At the r2SCAN+rVV10 level, C13H10N2O3 [P-1] shows a N 2p orbital occupancy per atom of 2.8 and a centre of gravity of the occupied N 2p states with respect to the top of the valence band of -6.74 eV. According to r²SCAN, Cs4AcPa3O12 [Im-3m] has a Pa 6d orbital occupancy per atom of 1.7, an occupied Pa 6d band center relative to the Fermi level of -2.52 eV, a Pa 5f orbital occupancy per atom of 1.6, an occupied Pa 5f band center relative to the Fermi level of -1.33 eV, an O 2p orbital occupancy per atom of 4.7 and an occupied O 2p band center relative to the Fermi level of -1.49 eV. At the r²SCAN level, Y3Nb3Ru10B4 [Amm2] shows an Y 4d orbital occupancy per atom of 2.1, an occupied Y 4d band center relative to the Fermi level of -2.44 eV, a Nb 4d orbital occupancy per atom of 3.9, an occupied Nb 4d band center relative to the Fermi level of -2.74 eV, a Ru 4d orbital occupancy per atom of 7.3 and an occupied Ru 4d band center relative to the Fermi level of -2.48 eV. At the r²SCAN level, K2SrIn7 [Cmcm] shows a K 3p orbital occupancy per atom of 6.0, an occupied K 3p band center relative to the Fermi level of -15.27 eV, an In 5s orbital occupancy per atom of 1.2, an occupied In 5s band center relative to the Fermi level of -5.53 eV, an In 5p orbital occupancy per atom of 2.2 and an occupied In 5p band center relative to the Fermi level of -2.43 eV. At the r2SCAN+rVV10 level, PtBi3 [P2_1/m] shows a Pt 5d orbital occupancy per atom of 9.0, an occupied Pt 5d band center relative to the Fermi level of -3.54 eV, a Bi 6s orbital occupancy per atom of 1.9, an occupied Bi 6s band center relative to the Fermi level of -10.91 eV, a Bi 6p orbital occupancy per atom of 3.1 and an occupied Bi 6p band center relative to the Fermi level of -3.04 eV. At the r²SCAN level, CaPd2Pt [R-3m] shows a Pd 4d orbital occupancy per atom of 9.4, an occupied Pd 4d band center relative to the Fermi level of -2.86 eV, a Pt 5d orbital occupancy per atom of 9.2 and an occupied Pt 5d band center relative to the Fermi level of -2.71 eV. At the r2SCAN+U level, Cd3V4(PO4)6 [P-1] shows an O 2p orbital occupancy per atom of 5.1 and a centre of gravity of the occupied O 2p states with respect to the top of the valence band of -4.33 eV. At the r²SCAN level, Sc2AlB6 [Pbam] shows a Sc 3d orbital occupancy per atom of 1.9, an occupied Sc 3d band center relative to the Fermi level of -3.29 eV, an Al 3p orbital occupancy per atom of 1.6, an occupied Al 3p band center relative to the Fermi level of -6.87 eV, a B 2p orbital occupancy per atom of 2.6 and an occupied B 2p band center relative to the Fermi level of -4.67 eV. At the r2SCAN+rVV10 level, C4HN7O3 [P21/c] shows a C 2p orbital occupancy per atom of 2.0, a centre of gravity of the occupied C 2p states with respect to the top of the valence band of -5.48 eV, a H 1s orbital occupancy per atom of 0.3, a centre of gravity of the occupied H 1s states with respect to the top of the valence band of -7.94 eV, an O 2p orbital occupancy per atom of 4.1 and a centre of gravity of the occupied O 2p states with respect to the top of the valence band of -4.90 eV. According to r²SCAN, YAgOS [R-3m] has a S 3p orbital occupancy per atom of 4.9 and a centre of gravity of the occupied S 3p states with respect to the top of the valence band of -2.64 eV. According to r2SCAN+rVV10, Ca2HfSe4 [Pbam] has a Hf 5d orbital occupancy per atom of 2.5, a Se 4p orbital occupancy per atom of 5.0 and a centre of gravity of the occupied Se 4p states with respect to the top of the valence band of -2.25 eV. At the r2SCAN+rVV10 level, Rb3CeBi2S6 [C2/m] shows a Rb 4p orbital occupancy per atom of 6.0, a centre of gravity of the occupied Rb 4p states with respect to the top of the valence band of -11.95 eV, a Ce 5d orbital occupancy per atom of 1.7, a Ce 4f orbital occupancy per atom of 1.2, a centre of gravity of the occupied Ce 4f states with respect to the top of the valence band of -0.27 eV and a Bi 6s orbital occupancy per atom of 2.0. According to r2SCAN+U+rVV10, CsCaCrCl6 [P312] has a Cs 5p orbital occupancy per atom of 6.0, a centre of gravity of the occupied Cs 5p states with respect to the top of the valence band of -6.05 eV, a Cr 3d orbital occupancy per atom of 4.4, a centre of gravity of the occupied Cr 3d states with respect to the top of the valence band of -1.79 eV, a Cl 3p orbital occupancy per atom of 5.6 and a centre of gravity of the occupied Cl 3p states with respect to the top of the valence band of -1.41 eV. According to r2SCAN+U, Ag2Mn(BO3)2 [R-3] has an Ag 4d orbital occupancy per atom of 9.9, a centre of gravity of the occupied Ag 4d states with respect to the top of the valence band of -1.66 eV, a Mn 3d orbital occupancy per atom of 4.8, a centre of gravity of the occupied Mn 3d states with respect to the top of the valence band of -4.53 eV, a B 2p orbital occupancy per atom of 1.0 and a centre of gravity of the occupied B 2p states with respect to the top of the valence band of -5.34 eV. According to r²SCAN, Y8GaGe5 [I-4] has a Ge 4s orbital occupancy per atom of 1.4, an occupied Ge 4s band center relative to the Fermi level of -7.92 eV, a Ge 4p orbital occupancy per atom of 3.2 and an occupied Ge 4p band center relative to the Fermi level of -1.66 eV. At the r²SCAN level, Ti5NbRu6 [Immm] shows a Ti 3d orbital occupancy per atom of 2.7, an occupied Ti 3d band center relative to the Fermi level of -2.94 eV, a Nb 4d orbital occupancy per atom of 4.1, an occupied Nb 4d band center relative to the Fermi level of -3.63 eV, a Ru 4d orbital occupancy per atom of 7.4 and an occupied Ru 4d band center relative to the Fermi level of -3.32 eV.